Q: What does DFT (r2SCAN) give for a monolayer of SnTe isostructural with SnS (at -2% strain along the zigzag axis with the other axis held, in a form with the polar displacement turned along the zigzag axis, on the polar form's lattice) (remark: not checked against measurements)?
A: The total energy with respect to the polar structure is 31.10 meV per 4-atom cell.

Q: What does transition-state theory on r2SCAN+rVV10 give for one Xe atom on free-standing graphene with a six-atom hole (one ring) whose 6 rim atoms each carry one H (remark: not checked against measurements; rough, by a factor of ten or more; no tunnelling)?
A: The base-10 logarithm of the membrane-crossing rate per opening in s⁻¹ from the gas phase at 1 bar and 25 °C is -65.7, the per-pore permeation prefactor as log₁₀(A/s⁻¹), from the free gas at 25 °C and 1 bar is 5.3, the base-10 logarithm of the membrane-crossing rate per opening in s⁻¹ from the gas phase at 1 bar and 400 °C is -26.0 and the per-pore permeation prefactor as log₁₀(A/s⁻¹), from the free gas at 400 °C and 1 bar is 5.4.

Task: estimate the RPBE//r2SCAN+rVV10 result for the removal of one surface atom as AlF3(g) on F-covered Al(111) at a coverage of 7.3 F atoms/nm², starting from the clean surface (cell area 0.83 nm²) (remark: not checked against measurements; a rebuilt layer, which a real surface needn't reach; an upper bound).
Answer: energy of removal at the most favourable site found, using surface ligands where any are needed 1.28 eV

Q: What does r2SCAN ΔSCF on r2SCAN+rVV10 geometries give for a surface Zn atom (bonded to 3 O, and to F of the adsorbate; 1.6 Å below the adsorbate-free surface's top heavy atom) beside intact adsorbed BF3 on clean amorphous InGaZnO4 (surface concentration Γ = 0.86 nm⁻²) (remark: its lab check passed, but had no case like this; one small patch, and a learned potential made the glass; its calibration, in a metal, may not carry over)?
A: The Zn 2p3/2 binding energy (referenced to the vacuum level of the adsorbate-free surface, calibrated to one measured line) is 1027.67 eV.

Task: estimate the transition-state theory on optB88-vdW//r2SCAN+rVV10 (no better than guessing on published processes) result for the initial uptake of MoOF4 after the inhibitor aniline (100 Pa; a full layer wherever it stays) on clean W(110) vs. a-Si3N4 bearing 4.3 NH2/nm² and 4.3 NH/nm² (precursor partial pressure 10 Pa) (remark: r2SCAN+rVV10 missed its lab check on sticking probabilities; first steps on ideal surfaces, not a film's selectivity; one patch of a glass that a learned potential made; the slab has a lower form; this approach missed its lab check on selectivity; uptake on W(110) may be too high).
Answer: log10 of the relative uptake rate on W(110) versus Si3N4 at 250 °C 0.0, log10 of the relative uptake rate on W(110) versus Si3N4 at 400 °C 0.0 and log10 of the relative uptake rate on W(110) versus Si3N4 at 550 °C 0.0

Task: estimate the HISS + transition-state theory with r2SCAN prefactors result for H_O in a-InGaO (In:Ga = 2:1) (averaged over sites) (remark: a learned potential made the glass; not checked against measurements; in r2SCAN it would probably ionise first at some sites).
Answer: order of magnitude (log10) of the per-second rate of the lowest-barrier H hop among the metals at 100 °C, charge state +1 -11.1, order of magnitude (log10) of the per-second rate of the lowest-barrier H hop among the metals at 250 °C, charge state +1 -4.1 and order of magnitude (log10) of the per-second rate of the lowest-barrier H hop among the metals at 400 °C, charge state +1 -0.2

Task: estimate the PBEsol on rescaled r2SCAN geometries result for a free-standing 1.84 nm thick (010) film of NiSi (Pnma) (11 atomic layers, with 3.5 H atoms/nm² adsorbed in an ordered layer on the top face) (remark: not checked against measurements).
Answer: hydrogen adsorption energy ΔE_ads per adatom (referenced to ½ H2, negative if favorable, without zero-point correction) -0.48 eV

Q: What does r2SCAN+rVV10 give for halite-type AlN with gallium replacing 8.33% of the host cations (fully relaxed, single Al44Ga4N48 SQS)?
A: The volume per cation site is 16.61 Å^3.

Task: estimate the r2SCAN+rVV10 result for tetragonal (P42/nmc) Hf0.5Zr0.5O2 with Ca on 3.12% of the cation sites and compensating vacancies on 1.56% of the O sites (clamped to the polar phase's (001) plane at -1% biaxial strain, in its own lowest orientation, one quasi-random Zr16Hf15CaO63 cell).
Answer: effective number of nearest neighbors of Ca 6.7, average length of bonds to Ca 2.310 Å, effective number of nearest neighbors of Hf 6.5, average length of bonds to Hf 2.128 Å, effective number of nearest neighbors of Zr 6.7 and average length of bonds to Zr 2.151 Å

Task: estimate the DFT-PBEsol result for perovskite SrTiO3 with 1 substitutional W_Ti and 1 V_Sr in 4 formula units (most stable configuration found, fully relaxed, P1 symmetry, pseudocubic a ≤ b ≤ c, clamped single-domain values at 0 K) (remark: the same calculation in r2SCAN+rVV10 missed its lab check; the cell is polar, so this may be a frozen ferroelectric's response; omits the quantum motion that keeps real SrTiO3 non-polar).
Answer: average static permittivity ⟨εs⟩ 142, static dielectric tensor component εaa 235, zero-frequency dielectric constant for E ∥ b 126 and static dielectric tensor component εcc 64.1

Task: estimate the HSE06 on r2SCAN+rVV10 geometries result for polar orthorhombic (Pca21) ZrO2 ((101) film at +2% biaxial strain) (remark: not checked against measurements).
Answer: calculated band gap Eg 5.48 eV

Q: What does r2SCAN+rVV10//rev-vdW-DF2 give for Al* on Mo(321) with 5.4 pre-adsorbed Al* per nm² (A = 1.11 nm²) (remark: the same calculation in rev-vdW-DF2 missed its lab check on clean surfaces)?
A: The ΔEf (reference: Al(s)) is -0.63 eV and the change in E_ads with respect to the pristine surface (positive = less strongly bound) is 0.68 eV.